DFT results

Q: What does HSE06 give for Pd(Ge) (site 1 of 2) in germanium [P4_32_12, no. 96] (1 in 48) (remark: doubtful: it includes the strain energy of another functional's geometry)?
A: The substitution energy E_sub is 0.68 eV.

Task: estimate the r²SCAN result for Zr10Si7 [P-31m].
Answer: density of states N(E) averaged over approximately EF ± 0.4 eV 0.566 states/eV per atom

Task: estimate the PBEsol result for K2CdCl4 [C2/m, no. 12].
Answer: incompressibility 17 GPa

Q: What does HSE06 give for a CsLi2Sb(1 0 0) slab [Pmmn, no. 59] (4.8 Å film)?
A: The average distance from each atom to its closest neighbor is 2.904 Å, the film thickness measured between the outermost atomic centers is 3.163 Å and the closest atom–atom distance is 2.596 Å.

Task: estimate the r²SCAN result for HfPt3Se5Te3 [P3m1].
Answer: density of states N(E) averaged over approximately EF ± 0.4 eV 0.280 states/eV per atom

Task: estimate the N12-SX result for a germanium(IV) sulfide(1 0 0) slab [Fdd2, no. 43] (11.9 Å film) (remark: doubtful: the cells may differ in a second way, such as a distortion that only some of them made, so their differences needn't come from the stated change).
Answer: EA 4.01 eV

Task: estimate the PBEsol result for Au10ZnAgSb2 [I4/mmm, no. 139].
Answer: ΔEf 0.00 eV/atom

Task: estimate the PBEsol result for a (10-11) film of V7Co6 (about 8 Å thick, with Ni for the outermost Co) (remark: doubtful: the cells may differ in a second way, such as a distortion that only some of them made, so their differences needn't come from the stated change).
Answer: density of states N(E) averaged over approximately EF ± 0.2 eV 1.369 states/eV per atom, DOS spin polarization near EF -6.56 % and largest local spin magnetic moment μ_spin 1.145 μ_B